Simulation summary

At the ωB97X-D3(BJ) level, the reactant complex of the gas-phase protolysis Ru(Me-amd)2(CO)2 + HCOOH → Ru(Me-amd)(HCOO)(CO)2 + HMe-amd (singlet; HMe-amd: N,N'-dimethylacetamidine, Me-amd: N,N'-dimethylacetamidinate) shows a ruthenium–nitrogen distance for the bond that the reaction cleaves of 2.09 Å, a Mayer bond order (MBO) of the Ru–N bond cleaved during the reaction of 0.92, a hydrogen–oxygen distance for the bond that the reaction cleaves of 1.02 Å, a Mayer bond order (MBO) of the H–O bond cleaved during the reaction of 0.88, a Ru–O distance (bond formed in the reaction) of 3.84 Å and a MBO of the Ru–O bond that forms in the reaction of 0.00.